Calculated properties

vacant Zn site holding 2 added H near the interface between amorphous HfO2 and the amorphous InGaZn4O7 beneath it, 2.2 angstroms inside the InGaZn4O7 (amorphous) from interface 1
functional: HSE06
remark: one site in one model; the glass itself may hold the carrier; the passivant doesn't stay bonded at the defect; the defect moves or rebonds away from this site; includes a wider rearrangement of the stack; this method missed its lab check
+4/+3 CTL referenced to the VBM of amorphous InGaZn4O7: 0.52 eV
+3/0 CTL referenced to the VBM of amorphous InGaZn4O7: 1.49 eV

an O vacancy near the interface of amorphous Al2O3 on amorphous InGaZn4O7, 6.4 Å into the amorphous InGaZn4O7 from interface 1
functional: TASK
remark: one site in one model; the glass itself may hold the carrier; a lower structure may be missing; the same calculation in HSE06 missed its lab check
+2/0 CTL referenced to the VBM of amorphous InGaZn4O7: 1.27 eV